Compound; System; Theory; Remark; C 1s core-electron binding energy (CEBE) from the adsorbate-free substrate's vacuum level on a scale anchored to one measured line [eV]
silanol-terminated SiO₂ (α-cristobalite, (101) face) with 4.9 single ≡Si–OH sites per nm²; "C atom (in C4H12N, which has no bond to the surface; bonded to 2 H, N and C; one of 2 alike) of reacted HNEt2 (turned into C4H12N (with H from the slab, with no bond to the surface)), 0.61 nm⁻² coverage"; PBEsol ΔSCF on r2SCAN+rVV10 geometries; "its lab check passed, but had no case like this; other products may be lower"; 291.98